| Crystal | Space group | Method | Formation energy [eV per atom] |
|---|---|---|---|
| rhombohedral CuGdF₆ | R-3m | DFT (PBEsol) | -2.59 |
| Co8Fe4SnSi3 | Pm-3m | DFT (r2SCAN) | -0.32 |